DFT results

TaPdIn [Cmcm] by r²SCAN => formation energy -0.20 eV per atom
TiHf2Nb3C3 [R3] by r²SCAN => formation energy -0.67 eV per atom
ZnGaSbTe [R3m] by rev-vdW-DF2 (remark: doubtful: it includes the strain energy of another functional's geometry) => formation energy -0.25 eV per atom
CaAgGaSe2S [P1] by r²SCAN => formation energy -1.10 eV per atom
BaZrAs2O8 [P-3] by HSE => formation energy -2.28 eV per atom
ZrPt2Ga [P63/mmc] by optB88-vdW => formation energy -0.99 eV per atom
IrAg2Cu3 [P2/m] by RPA@r2SCAN => formation energy 0.17 eV per atom
Zr2C [P-31m] by r2SCAN+SOC => formation energy -0.65 eV per atom
HfNi4Al3 [P4/mmm] by PET-OMat-S (machine-learned potential) => formation energy -0.60 eV per atom
ordered W2Si0.25Ge0.75 [P422] by HSE => formation energy 0.24 eV per atom
Al4N2PSb [Pm] by HSE (remark: doubtful: it includes the strain energy of another functional's geometry) => formation energy -0.64 eV per atom
NaPtO6I [P312] by GGA-PBEsol => formation energy -0.79 eV per atom